First-principles data

## YScInN3 [I4mm]
PET-MAD-S 1.6+D3(BJ) (machine-learned potential) results
remark: without LO-TO splitting
highest-frequency Γ mode without LO–TO splitting: 594 1/cm

## PdNiGe [Amm2]
MACE-MPA-0 (machine-learned potential) results
remark: without LO-TO splitting
highest-frequency Γ mode without LO–TO splitting: 275 1/cm

## ZrMoCN [P3m1]
PET-OMat-S (machine-learned potential) results
remark: without LO-TO splitting
highest-frequency Γ mode without LO–TO splitting: 705 1/cm

## Pb3S2Se [P-3m1]
GGA-PBEsol results
remark: without LO-TO splitting
highest-frequency Γ mode without LO–TO splitting: 228 1/cm

## VMoNi4 [C2/m]
GGA-PBE results
remark: without LO-TO splitting
highest-frequency Γ mode without LO–TO splitting: 281 1/cm

## Hg4ZnTe5 [I-4m2]
Stillinger-Weber (force field) results
remark: without LO-TO splitting
highest-frequency Γ mode without LO–TO splitting: 256 1/cm

## InGaSSe [R3m]
PET-OMat-S+D3(BJ) (machine-learned potential) results
remark: without LO-TO splitting
highest-frequency Γ mode without LO–TO splitting: 289 1/cm

## FeCoAs2 [Pmn2_1]
MACE-MPA-0 (machine-learned potential) results
remark: without LO-TO splitting
highest-frequency Γ mode without LO–TO splitting: 287 1/cm